DFT results

r2SCAN+rVV10 run on GaN(11-20) surface without adsorbates, reaction GaCl3(g) → GaCl2* + Cl* (dissociative adsorption; GaCl2 goes to the Ga atom and Cl to the N atom) at two bonded surface atoms (bare Ga and bare N), surface supercell of 1.14 nm² (remark: its electronic state is in doubt) finished: d(Ga–Ga) at the TS (bond formed) = 3.24 Å, d(Cl–N) at the TS (bond formed) = 2.06 Å, TS bond length of the Ga–Cl bond that is cleaved = 3.42 Å, lower bound on the imaginary frequency of the transition state = 274 1/cm